DFT results

A (11-20) slab of PbZn16Hf15O48 (R3) was studied in r2SCAN meta-GGA, where its surface energy γ equals 1.61 J/m².

Within r2SCAN meta-GGA, a (1-10) slab of Magnéli phase Ti8O15 is found to have a surface energy γ of 1.19 J/m².

A (100) slab of Ca4NiAu7 (Pm) (no spin) was studied in r2SCAN meta-GGA, where its surface energy γ equals 0.90 J/m².

A (001) slab of Bi2S (P2/m) was studied in r²SCAN+rVV10, where its surface energy γ equals 0.22 J/m².

A (20-3) slab of Ba3Sr9Bi4I4Br8 (C2/m) was studied in r2SCAN meta-GGA (remark: may be polar), where its surface energy γ equals 0.40 J/m².

A (0001) slab of Hf3Si2N6 (R-3m) was studied in r2SCAN meta-GGA, where its surface energy γ equals 0.08 J/m².

A (001) slab of Zr2GeSiTe2 (P-4m2) was studied in DFT (PBEsol), where its surface energy γ equals 0.20 J/m².

A (102) slab of tetragonal perovskite PbTiO3 was studied in r2SCAN meta-GGA, where its surface energy γ equals 0.84 J/m².

A (101) slab of Zr9S2 (I4_1/amd) was studied in r2SCAN meta-GGA, where its surface energy γ equals 1.67 J/m².

Within r²SCAN+rVV10, the (110) surface of Sn2SiSe4 (P212121) is found to have a surface energy γ of 0.29 J/m².

A (021) slab of Cu4ZnSi2S7 (Cc) was studied in r2SCAN meta-GGA (remark: may be polar), where its surface energy γ equals 0.51 J/m².

The (112) surface of GaAl3O6 (Pna21) was studied in r2SCAN meta-GGA, where its surface energy γ equals 1.74 J/m².